{"compound": "the gas-phase reaction Hf(CH3O)(MeCp)2(CH3) + HOSiH2OSiH2OH → Hf(OSiH2OSiH2OH)(CH3O)(MeCp)2 + CH4", "system": "path: direct proton transfer from the second OH; second reactant: a molecular model of a pair of neighbouring silanols; surface modeled: silica", "method": "transition-state theory with Eckart tunneling on r2SCAN-D4//ωB97X-D3(BJ)", "remark": "not checked against measurements; overstated, as the saddle lies below the reactants", "log₁₀ of the rate coefficient in cm³ molecule⁻¹ s⁻¹ at 100 °C in the high-pressure limit": -18.3, "log₁₀ of the rate coefficient in cm³ molecule⁻¹ s⁻¹ at 200 °C in the high-pressure limit": -18.4, "log₁₀ of the rate coefficient in cm³ molecule⁻¹ s⁻¹ at 300 °C in the high-pressure limit": -18.4, "log₁₀ of the rate coefficient in cm³ molecule⁻¹ s⁻¹ at 400 °C in the high-pressure limit": -18.3}
{"compound": "gas-phase silylation Mo((CH3)3CN)2Cl2 + Si2H6 → Mo((CH3)3CN)2(SiH3)Cl + SiH3Cl", "method": "transition-state theory with Eckart tunneling on PW6B95-D3(BJ)//ωB97X-D3(BJ)", "remark": "not checked against measurements", "log₁₀ of the rate coefficient in cm³ molecule⁻¹ s⁻¹ at 100 °C in the high-pressure limit": -30.9, "log₁₀ of the rate coefficient in cm³ molecule⁻¹ s⁻¹ at 200 °C in the high-pressure limit": -27.7, "log₁₀ of the rate coefficient in cm³ molecule⁻¹ s⁻¹ at 300 °C in the high-pressure limit": -25.6, "log₁₀ of the rate coefficient in cm³ molecule⁻¹ s⁻¹ at 400 °C in the high-pressure limit": -24.1}
{"compound": "gas-phase oxidative insertion of Rh(Me-amd)(CO)₂ into PH₃ to form RhH(Me-amd)(PH₂)(CO)₂", "system": "Me-amd: N,N'-dimethylacetamidinate", "method": "transition-state theory with Eckart tunneling on PBE0-D3(BJ)//ωB97X-D3(BJ)", "remark": "the same calculation in ωB97M-V missed its lab check on rates; may be far slower at low pressure", "log₁₀ of the rate coefficient in cm³ molecule⁻¹ s⁻¹ at 100 °C in the high-pressure limit": -21.7, "log₁₀ of the rate coefficient in cm³ molecule⁻¹ s⁻¹ at 200 °C in the high-pressure limit": -20.0, "log₁₀ of the rate coefficient in cm³ molecule⁻¹ s⁻¹ at 300 °C in the high-pressure limit": -18.9, "log₁₀ of the rate coefficient in cm³ molecule⁻¹ s⁻¹ at 400 °C in the high-pressure limit": -18.0}
{"compound": "gas-phase protolysis InCp + HBr → InBr + CpH", "method": "transition-state theory with Eckart tunneling on PBE0-D3(BJ)//ωB97X-D3(BJ)", "remark": "the same calculation in ωB97M-V missed its lab check on rates", "log₁₀ of the rate coefficient in cm³ molecule⁻¹ s⁻¹ at 100 °C in the high-pressure limit": -14.8, "log₁₀ of the rate coefficient in cm³ molecule⁻¹ s⁻¹ at 200 °C in the high-pressure limit": -14.4, "log₁₀ of the rate coefficient in cm³ molecule⁻¹ s⁻¹ at 300 °C in the high-pressure limit": -14.1, "log₁₀ of the rate coefficient in cm³ molecule⁻¹ s⁻¹ at 400 °C in the high-pressure limit": -13.9}